Calculated properties

| compound | space group | case | method | remark | result |
|---|---|---|---|---|---|
| YFeO3 | Pm-3m | - | PBE | - | bulk elastic modulus 181 GPa |
| BrMoTe4 | - | 2D form, uniaxial ΔL/L_0 = +2% along the in-plane direction orthogonal to a shortest lattice vector | SevenNet-0 (machine-learned potential) | without LO-TO splitting | maximum zone-center phonon frequency (no LO-TO splitting) 204 1/cm |
| C5GeSi4 | R3m, rhombohedral | +3% equibiaxial strain in (0001) | PBE | - | unit-cell edge length a 3.219 Å; lattice parameter c 38.20 Å; volumetric mass density 3.561 g/cc; average nearest-neighbor distance ⟨d_NN⟩ 1.916 Å; shortest Ge–neighbor distance in the first coordination shell 1.981 Å; longest Ge bond length in the first coordination shell 2.008 Å |
| Ir2NiSi6 | I4/mmm, tetragonal | - | PBE | - | average volume per atom 14.9 Å3/atom |
| Zn2SSe | P-4m2 | - | GW (G0W0 from PBEsol) | - | computed minimum direct band gap 2.367 eV |
| BaO6PbSn2 | P4/mmm, tetragonal | - | r2SCAN | - | effective mass of electrons 0.25 m_0 |
| As2B3GaN2 | R3m, rhombohedral | - | PET-OMat-S (machine-learned potential) | - | average volume per atom 11.5 Å3/atom |
| GaInS2 | - | 2D form | PBEsol+D3 | doubtful | VBM depth below vacuum 6.37 eV |